| formula | system | functional | remark | BE of occupied level 20 (levels counted from the highest, degeneracies grouped) [eV] | BE of occupied level 21 (levels counted from the highest, degeneracies grouped) [eV] | BE of occupied level 22 (levels counted from the highest, degeneracies grouped) [eV] | BE of occupied level 23 (levels counted from the highest, degeneracies grouped) [eV] | BE of occupied level 24 (levels counted from the highest, degeneracies grouped) [eV] |
|---|---|---|---|---|---|---|---|---|
| gaseous SiPh(OMe)3 | name: trimethoxy(phenyl)silane | G0W0@ωB97X-D3(BJ)//ωB97X-D3(BJ) | not checked against measurements | 22.5 | 23.4 | 26.3 | 30.8 | 31.6 |